Calculated properties

Formula; Space group; Theory; Remark; Mixing energy relative to Cd5ZnS4Se2 and Cd5ZnTe4Se2 in the Cm structure [meV/atom]
Cd5ZnTe2S2Se2; Cm; mBEEF; doubtful: it includes the strain energy of another functional's geometry; 25.85